Compound	Symmetry	Functional	Remark	Highest Γ-point phonon frequency [cm^-1]
Rb₂AgSb	Cmcm	r2SCAN+rVV10	without LO-TO splitting	192